Computed values

Formula	Space group	Functional	Formation energy [eV/atom]
Cd4Hg3S6Se	Cm	GGA-PBEsol	-0.45